DFT results

Q: What does r2SCAN+rVV10 give for AuSn2Sb (space group #160)?
A: The average Bader volume per Au atom is 25.8 Å^3, the average Bader volume per Sn atom is 23.3 Å^3 and the average Bader volume per Sb atom is 31.3 Å^3.